rhombohedral B2AsSb (space group R3m, rhombohedral), (11-20) facet, 3.5 Å thin film
functional: DFT-LDA
surface formation energy: 1.18 J m⁻²

orthorhombic GeSi2O6 (space group C222, orthorhombic)
functional: DFT (PBEsol)
remark: doubtful
hole effective mass (harmonic mean over directions): 2.960 m₀

HfZr2N3 (space group P-3m1), neutral N vacancy (site 3 of 3), 36-atom cell, from the pure elements
functional: DFT (PBE)
E_f: 3.05 eV

wurtzite ZnO (space group P63mc), (10-10) surface, 5.6 Å film
functional: DFT-LDA
CBM depth below vacuum: 4.98 eV
observed: electron affinity 4.6 eV (single crystal, (10-10) face, sputtered and annealed, extrapolated to time zero after annealing, ARUPS)

cubic HfCoSi (space group F-43m, cubic), (110) facet, 4.1 Å thin film
functional: PET-OMat-S (machine-learned potential)
surface formation energy: 1.64 J m⁻²

tetragonal PtO (space group P42/mmc, tetragonal), (101) facet, 5.3 Å thin film
functional: DFT (PBEsol)
remark: doubtful
work function: 5.59 eV

TaW (space group Cmmm)
functional: DFT (PBE)
DOS within ~0.2 eV of EF: 0.758 states/eV per atom
mean Fermi velocity ⟨vF⟩: 6.265 10⁵ m/s

Bi3Se4, chlorine substituting for selenium (Cl_Se) (3-fold site) in a sheet, 1 in every 16 substituted
functional: DFT (PBE)
work function: 4.61 eV